{"formula": "α-cristobalite SiO2(101) with OSiMe3 and OH coverages of 2.4 and 2.4 nm⁻²", "case": "surface C atom (bonded to 3 H, and to O of the adsorbate; 1.3 Å below the adsorbate-free surface's top heavy atom) beside reacted O2 (turned into CH3O2 (with CH3 from the slab, on Si)), coverage 0.61 per nm²", "xc": "r2SCAN on r2SCAN+rVV10 geometries", "remark": "one of several forms of this termination; other products may be lower", "Bader charge on C in the ground state [e]": 0.50, "net Bader charge of the core-ionized carbon atom, core-hole charge included [e]": -0.56}
{"formula": "clean Mo(110) surface", "case": "C atom (bonded to 3 H and N; one of 6 alike) of intact adsorbed HfCp(NMe2)3, coverage 0.89 per nm²", "xc": "r2SCAN on r2SCAN+rVV10 geometries", "Bader charge on C in the ground state [e]": 0.29, "net Bader charge of the core-ionized carbon atom, core-hole charge included [e]": -0.80, "gain in QTAIM electron population of the adsorbate due to the core hole (exaggerates the charge transfer)": 0.61, "range (max − min) of C 1s shifts over like atoms in the initial-state approximation [eV]": 0.37}
{"formula": "hydroxylated monoclinic HfO2 (-111) facet with 2.3 terminal OH and 2.3 μ-OH groups per nm²", "case": "C atom (bonded to 2 C and S) of intact adsorbed PhSH, coverage 0.76 per nm²", "xc": "r2SCAN on r2SCAN+rVV10 geometries", "Bader charge on C in the ground state [e]": -0.27, "net Bader charge of the core-ionized carbon atom, core-hole charge included [e]": -1.24, "gain in QTAIM electron population of the adsorbate due to the core hole (exaggerates the charge transfer)": 0.14}
{"formula": "TiN(111), with a full layer of O in the places of the next N, and H on one O in three", "case": "C atom (bonded to H, O and C, and to Ti of the surface) of intact adsorbed benzaldehyde, coverage 1.08 per nm²", "xc": "r2SCAN on r2SCAN+rVV10 geometries", "remark": "an idealized termination; a bond of the surface opens", "Bader charge on C in the ground state [e]": 0.27, "net Bader charge of the core-ionized carbon atom, core-hole charge included [e]": -0.65, "gain in QTAIM electron population of the adsorbate due to the core hole (exaggerates the charge transfer)": 0.61}